Hf2V3Pt [R-3m, no. 166], uniaxial strain ε = +1.5% along [0001]; OFR2; volume: 16.1 A^3/atom
AlInSSe2 [Cc, no. 9]; PET-OMat-S (machine-learned potential); shear modulus (VRH average): 14.33 GPa; E_Hill: 35.22 GPa; maximum zone-centre phonon frequency ω_max of the modelled cell: 464.2 1/cm; isotropic Poisson ratio (VRH): 0.229; speed of sound (longitudinal, polycrystalline): 3.192 km/s; polycrystalline transverse sound velocity: 1.892 km/s
V4InGaC2 [P-6m2, no. 187]; r2SCAN; volume: 12.5 A^3/atom
marcasite-type OsP2 [Pnnm, no. 58]; M06; calculated minimum direct band gap: 2.591 eV
TeS [P1, no. 1], (001) plane strained biaxially by -1%; PBEsol (remark: without LO-TO splitting); ω_max(Γ): 383 1/cm
Ba2La4SO7 [R3m], +4.5% biaxial strain in the (0001) plane, other dimensions held; PBEsol+D3(BJ); calculated minimum direct band gap: 3.236 eV
Rb2CdGeS4 [I-4, no. 82]; LDA; hole effective mass m_h* harmonically averaged over directions: 0.849 m_0
LaEuPo2 [P4/mmm], +0.75% shear strain between [001] and [100]; TM; net magnetization: 1.76 μB/atom